Simulation summary

LDA predicts that PdKRbBr4 in Pmmm, #47 (+1.12% shear strain between [001] and [100]) has a theoretical minimum direct band gap of 1.105 eV. PBEsol gives RhNaRb2Br6 in P-3m1, #164 a theoretical E_gap of 1.5 eV.